DFT results

Calculations on CdZn3S3Se in Pm, no. 6 with WC (remark: doubtful: it includes the strain energy of another functional's geometry) yield a formation energy of -0.73 eV per atom.

With PET-MAD-S 1.6 (machine-learned potential), we obtain for δ-AuSn (biaxial ε_∥ = -1.5%, (11-20) plane) an energy relative to the unstrained structure of 3.112 meV/atom and a mean in-plane normal stress in the tension-positive convention of -1.478 GPa.

Calculations on K2RhF6 in P-3m1, no. 164 with DFT-PBEsol (remark: without LO-TO splitting) yield a highest-frequency Γ mode without LO–TO splitting of 577 1/cm.

Calculations on Y6ScInN8 in C2/m, no. 12 with DFT (LDA) yield a m_e* of 0.26 m_e.